Computed values

C6H4Cl2CuN2S [P21/m, monoclinic] was studied in r2SCAN+rVV10, where its E_exfol equals 17.6 meV/Å², its per-atom exfoliation energy equals 25 meV/atom, its monolayer ionization energy equals 5.29 eV and its E_vac − E_CBM (monolayer) equals 4.05 eV. Ba4PtAg [C2/c] was studied in r2SCAN+rVV10, where its E_exfol equals 35.8 meV/Å², its per-atom exfoliation energy equals 183 meV/atom, its monolayer density of states at the Fermi level equals 0.77 per eV per atom, its work function of the layer equals 2.40 eV and its layer thickness between outermost atomic planes equals 6.79 Å.